DFT results

According to DFT-PBEsol, Cd6SeS5 (space group P-62m) (remark: doubtful) has a directional harmonic mean hole mass ⟨1/mh*⟩⁻¹ of 0.441 m_0. At the MGGAC level, monoclinic Al2AgO3Br (space group #8) (remark: doubtful) shows a directional harmonic mean hole mass ⟨1/mh*⟩⁻¹ of 0.708 m_0. According to DFT-PBEsol, tetragonal ordered Ba0.75Ca0.25S (space group #123) (remark: doubtful) has a directional harmonic mean hole mass ⟨1/mh*⟩⁻¹ of 0.554 m_0. According to DFT-r2SCAN, monoclinic barium digermanate (space group #15) (remark: doubtful) has a directional harmonic mean hole mass ⟨1/mh*⟩⁻¹ of 3.202 m_0.